First-principles data

Al(C$_{2}$H$_{5}$)$_{3}$* on RuAl(100) (Al-terminated) with 5.6 Cl per nm² pre-adsorbed, 1.07 nm² of surface per periodic cell by RPBE//rev-vdW-DF2 (remark: the same calculation in rev-vdW-DF2 missed its lab check on clean surfaces; the search may have missed a lower arrangement of the layer) → ΔE$_{ads}$ (negative for stable adsorption) -0.12 eV
AlH3(N(CH3)3) adsorbed on Al/Ir-terminated IrAl(110) precovered with 3.9 Al per nm², 1.02 nm² of surface per periodic cell by optB88-vdW//rev-vdW-DF2 (remark: the same calculation in rev-vdW-DF2 missed its lab check on clean surfaces; the surface itself rearranges) → ΔE$_{ads}$ (negative for stable adsorption) -1.96 eV
H$_{2}$O$_{2}$ on EtCp-precovered Rh(111) (1.9 EtCp/nm²), 1.57 nm² of surface per periodic cell by rev-vdW-DF2 (remark: this method missed its lab check on clean surfaces) → ΔE$_{ads}$ (negative for stable adsorption) -0.66 eV
N2O adsorbed on Ru(0001) precovered with 3.1 Me-amd per nm², 1.59 nm² cell, Me-amd: N,N'-dimethylacetamidinate by RPBE//rev-vdW-DF2 (remark: the same calculation in rev-vdW-DF2 missed its lab check on clean surfaces) → ΔE$_{ads}$ (negative for stable adsorption) 0.44 eV
PH$_{3}$ adsorbate on a hydroxylated monoclinic ZrO$_{2}$(001) surface with a bridging OH coverage of 7.5 per nm², molecularly adsorbed at 0.93 per nm² by RPBE-D3//r2SCAN+rVV10 (remark: not checked against measurements) → binding energy to the surface (negative if bound) -0.37 eV
IrCp(CO)2 adsorbed on Ir(111) precovered with 3.7 NH per nm², 1.61 nm² of surface per periodic cell by rev-vdW-DF2 (remark: this method missed its lab check on clean surfaces; an adsorbate's ring lies on the surface, and has nearly left its metal; the layer has a lower arrangement that the search missed; the search may have missed a lower arrangement of the layer) → ΔE$_{ads}$ (negative for stable adsorption) -2.91 eV, change in adsorption energy relative to the clean surface (positive = weaker binding) 0.64 eV
CH$_{3}$/PtSi(011) (b < a < c setting, Si-terminated) with 15.8 Si/nm² preadsorbed, 1.58 nm² of surface per periodic cell by r2SCAN+rVV10//rev-vdW-DF2 (remark: the same calculation in rev-vdW-DF2 missed its lab check on clean surfaces; the surface itself rearranges; the layer rearranges into a lower form than its reference; the search may have missed a lower arrangement of the layer) → ΔE$_{ads}$ (negative for stable adsorption) -2.84 eV, change in adsorption energy relative to the clean surface (positive = weaker binding) 0.24 eV
MoCl$_{5}$ precursor or reactant on an unpassivated β-Ga$_{2}$O$_{3}$(010) surface, molecularly adsorbed at 0.73 per nm² by r2SCAN+rVV10 (remark: not checked against measurements; partly dissociated, with a bond stretched by over 18%; the gap nearly closes, so it's sensitive to the cell and method; the surface is metastable, as it has a lower form; at best metastable, as a reacted form is lower in r2SCAN+rVV10; a bond of the surface opens) → binding energy to the surface (negative if bound) -3.86 eV
SiH$_{3}$Cl on the Si-terminated (112) surface of tetragonal MoSi$_{2}$ bearing 9.7 CO species per nm², 1.24 nm² of surface per periodic cell by RPBE//rev-vdW-DF2 (remark: the same calculation in rev-vdW-DF2 missed its lab check on clean surfaces; the surface itself rearranges; the layer rearranges into a lower form than its reference; an adsorbed state may be short-lived; the layer has a lower arrangement that the search missed; may include a further rebuilding of the surface) → ΔE$_{ads}$ (negative for stable adsorption) 0.56 eV, change in adsorption energy relative to the clean surface (positive = weaker binding) 0.42 eV
O$_{3}$ precursor or reactant on an unpassivated β-Si$_{3}$N$_{4}$(10$\bar{1}$0) surface, molecularly adsorbed at 0.76 per nm² by HSE06-D3//r2SCAN+rVV10 (remark: not checked against measurements; a bond of the surface opens) → binding energy to the surface (negative if bound) -6.50 eV
CoH(PF3)4 adsorbed on Co/Si-terminated CoSi(100) precovered with 3.8 I per nm², 1.56 nm² cell by rev-vdW-DF2 (remark: this method missed its lab check on clean surfaces; the search may have missed a lower arrangement of the layer) → ΔE$_{ads}$ (negative for stable adsorption) -0.70 eV, change in adsorption energy relative to the clean surface (positive = weaker binding) 0.01 eV
H$_{2}$O adsorbate on Mo(110) precovered with acetylacetonate (acac) at an areal density of 2.3 nm⁻², 1.75 nm² cell, acac: acetylacetonate by rev-vdW-DF2 (remark: this method missed its lab check on clean surfaces; the layer has a lower arrangement that the search missed) → ΔE$_{ads}$ (negative for stable adsorption) -0.81 eV
CoCp2 adsorbed on bare GaN(10-10), coverage 1.01 per nm², intact by ωB97M-V//r2SCAN+rVV10 (remark: not checked against measurements; partly dissociated, with a bond stretched by over 18%) → binding energy to the surface (negative if bound) -1.52 eV
Ni(Me-amd)2 adsorbed on Ni/Si-terminated NiSi(111) precovered with 1.3 Me-amd per nm², 1.54 nm² cell, Me-amd: N,N'-dimethylacetamidinate by r2SCAN+rVV10//rev-vdW-DF2 (remark: the same calculation in rev-vdW-DF2 missed its lab check on clean surfaces) → ΔE$_{ads}$ (negative for stable adsorption) -4.61 eV, change in adsorption energy relative to the clean surface (positive = weaker binding) 0.73 eV
RuCp2 adsorbed on bare rutile GeO2(110), molecularly adsorbed at 0.93 per nm² by HSE06-D3//r2SCAN+rVV10 (remark: not checked against measurements; depends on the slab's thickness) → binding energy to the surface (negative if bound) -1.11 eV
adsorbed CH$_{3}$I on Si–Ti-terminated C54-TiSi$_{2}$(131) (lattice constants ordered a < b < c) by RPBE//rev-vdW-DF2 (remark: the same calculation in rev-vdW-DF2 missed its lab check) → ΔE$_{ads}$ (negative for stable adsorption) -0.45 eV, formation energy taking CH$_{4}$(g), HI(g) and H$_{2}$(g) as reference states 0.28 eV
CoCp(CO)2 adsorbed on Si-terminated CoSi2(111) precovered with 2.0 (Cp) per nm², 1.49 nm² cell by r2SCAN+rVV10//rev-vdW-DF2 (remark: the same calculation in rev-vdW-DF2 missed its lab check on clean surfaces; the search may have missed a lower arrangement of the layer) → ΔE$_{ads}$ (negative for stable adsorption) -1.33 eV, change in adsorption energy relative to the clean surface (positive = weaker binding) 0.29 eV
AlH(CH$_{3}$)$_{2}$/RhAl(110) adsorption system (Al/Rh-terminated, 3.0 CH$_{2}$CHCH$_{2}$/nm² preadsorbed), 1.01 nm² of surface per periodic cell by optB88-vdW//rev-vdW-DF2 (remark: the same calculation in rev-vdW-DF2 missed its lab check on clean surfaces) → ΔE$_{ads}$ (negative for stable adsorption) -2.35 eV
HNMe2 adsorbed on α-quartz SiO2(10-10) with 7.6 vicinal silanols per nm², molecularly adsorbed at 0.76 per nm² by ωB97M-V//r2SCAN+rVV10 (remark: the same calculation in r2SCAN+rVV10 missed its lab check; at best metastable, as a reacted form is lower in r2SCAN+rVV10) → binding energy to the surface (negative if bound) -0.75 eV
WF6 adsorbed on AlN(0001), with OH on three in four of the top Al atoms and H2O on the rest, coverage 1.00 per nm², intact by ωB97M-V//r2SCAN+rVV10 (remark: not checked against measurements; the slab has an unscreened polarization field; the surface is metastable, as it has a lower form; a bond of the surface opens) → binding energy to the surface (negative if bound) -1.66 eV
CH$_{2}$CCHCCH on Al-terminated NiAl(100) by rev-vdW-DF2 (remark: this method missed its lab check) → ΔE$_{ads}$ (negative for stable adsorption) -4.55 eV, formation energy referenced to gas-phase CH$_{4}$ and H$_{2}$ 4.82 eV
SiMe3(NHSiMe3) adsorbed on Si0.5Ge0.5(100)-(2×1), with one Cl on each dimer atom, coverage 0.82 per nm², intact by r2SCAN+rVV10 (remark: not checked against measurements; one random arrangement of the alloy) → binding energy to the surface (negative if bound) -0.50 eV
N adatom on F-terminated Si(111) (one F per top-layer Si atom), surface concentration 0.87E14 cm-2 by r2SCAN+rVV10 (remark: not checked against measurements; an idealized termination) → binding energy to the surface (negative if bound) -4.33 eV, binding energy relative to ½ N$_{2}$ (negative = more stable than ½ N$_{2}$) 0.46 eV
Si$_{2}$Cl$_{6}$ on Si-terminated NiSi$_{2}$(111) with a preadsorbed CO density of 5.2 × 10¹⁴ cm⁻², 1.15 nm² of surface per periodic cell by optB88-vdW//rev-vdW-DF2 (remark: the same calculation in rev-vdW-DF2 missed its lab check on clean surfaces) → ΔE$_{ads}$ (negative for stable adsorption) -0.85 eV, change in adsorption energy relative to the clean surface (positive = weaker binding) -0.19 eV